Simulation summary

1. La4Pt (I4/m): r²SCAN unscreened plasma energy of free electrons 2.74 eV, least unscreened plasma energy over polarisations 2.66 eV, lowest plasmon 10.69 eV, plasmonic quality −ε1/ε2 at 633 nm 0.43, sunlight absorbed by an opaque piece 36 %, daylight through a 10 nm film 23 %
2. Mg3Ag4Al (#166): r²SCAN unscreened plasma energy of free electrons 7.84 eV, least unscreened plasma energy over polarisations 7.55 eV, lowest plasmon 8.77 eV, plasmonic quality −ε1/ε2 at 633 nm 0.13, sunlight absorbed by an opaque piece 25 %, daylight through a 10 nm film 16 %
3. Co3Ir (#187): r²SCAN unscreened plasma energy of free electrons 6.28 eV, least unscreened plasma energy over polarisations 5.52 eV, lowest plasmon 23.72 eV, plasmonic quality −ε1/ε2 at 633 nm 0.28, sunlight absorbed by an opaque piece 31 %, daylight through a 10 nm film 12 %
4. PdPtIn2 (#225): r²SCAN unscreened plasma energy of free electrons 7.80 eV, lowest plasmon 11.50 eV, plasmonic quality −ε1/ε2 at 633 nm 0.34, sunlight absorbed by an opaque piece 30 %, daylight through a 10 nm film 43 %, mean interband ε2 from 800 to 2500 nm 6.4
5. HfZr3Si4 (#6): r²SCAN unscreened plasma energy of free electrons 2.87 eV, lowest plasmon 18.23 eV, sunlight absorbed by an opaque piece 45 %, daylight through a 10 nm film 27 %, width of hyperbolic range 0.00 eV, mean interband ε2 from 800 to 2500 nm 40
6. Ba3Pt4Ga2 (#12): r²SCAN unscreened plasma energy of free electrons 2.87 eV, least unscreened plasma energy over polarisations 1.82 eV, lowest plasmon 23.20 eV, sunlight absorbed by an opaque piece 51 %, daylight through a 10 nm film 34 %, width of hyperbolic range 0.00 eV
7. Y2AuGa (#38): r²SCAN unscreened plasma energy of free electrons 3.53 eV, least unscreened plasma energy over polarisations 1.89 eV, lowest plasmon 12.98 eV, plasmonic quality −ε1/ε2 at 633 nm 0.13, sunlight absorbed by an opaque piece 44 %, daylight through a 10 nm film 32 %
8. ZrPd3Au4 (#71): r²SCAN unscreened plasma energy of free electrons 4.51 eV, least unscreened plasma energy over polarisations 3.17 eV, sunlight absorbed by an opaque piece 41 %, daylight through a 10 nm film 13 %, width of hyperbolic range 0.00 eV, mean interband ε2 from 800 to 2500 nm 28